{"compound": "Bi₂Sb₄Se₆Te₃", "system": "2D sheet, under an in-plane biaxial strain of -2.4%", "method": "PBE+D3(BJ)", "electron effective mass [electron masses]": 0.10}
{"compound": "ScGa₄BN₆", "space_group": "P3m1", "method": "DFT (PBEsol)", "electron effective mass [electron masses]": 0.24}
{"compound": "vacancy-ordered double perovskite cesium hexachlorostannate", "system": "(110) plane strained biaxially by -1%", "method": "DFT (PBE)", "electron effective mass [electron masses]": 0.67}
{"compound": "Pb₂SeTe", "space_group": "Pm", "system": "(010) plane strained biaxially by +3%", "method": "r2SCAN meta-GGA", "electron effective mass [electron masses]": 0.27}
{"compound": "titanium orthosilicate", "space_group": "Cc", "method": "DFT (PBEsol)", "remark": "doubtful", "electron effective mass [electron masses]": 3.62}
{"compound": "GeSi₅N₈", "space_group": "Pm", "system": "[001]–[010] shear strain: +1.12%", "method": "DFT (PBE)", "electron effective mass [electron masses]": 0.46}
{"compound": "Pb2Cd3S4Se", "space_group": "Imm2", "method": "DFT (PBEsol)", "electron effective mass [electron masses]": 1.18}
{"compound": "Al3In2P3Sb2", "space_group": "Cm", "method": "DFT (PBEsol)", "remark": "doubtful", "electron effective mass [electron masses]": 0.10}
{"compound": "Hf₂ZrTiS₈", "space_group": "P2/m", "system": "(001) plane strained biaxially by -2%", "method": "PBE+D3(BJ)", "remark": "doubtful: the gap is so narrow that the bands may be inverted", "electron effective mass [electron masses]": 0.48}
{"compound": "lead chloride", "space_group": "P4₂/mnm", "method": "DFT (PBE)", "electron effective mass [electron masses]": 0.63}
{"compound": "HfO2", "space_group": "C2/m", "system": "+1.6% biaxial strain in the (100) plane, other dimensions held", "method": "DFT (PBE)", "electron effective mass [electron masses]": 2.62}
{"compound": "MoSSe", "system": "2D sheet", "method": "r2SCAN meta-GGA", "electron effective mass [electron masses]": 0.48}
{"compound": "Cd₂Zn₆S₇Se", "space_group": "P3m1", "method": "PW91", "electron effective mass [electron masses]": 0.16}
{"compound": "K2TaSbO6", "space_group": "P4/mmm", "system": "at 4 GPa", "method": "DFT (PBEsol)", "electron effective mass [electron masses]": 0.25}
{"compound": "ZrPtS₂Se₂", "system": "2D sheet", "method": "r2SCAN meta-GGA", "electron effective mass [electron masses]": 0.41}
{"compound": "Sc₂Al₃In₃O₁₂", "space_group": "R3", "method": "RPBE", "electron effective mass [electron masses]": 0.35}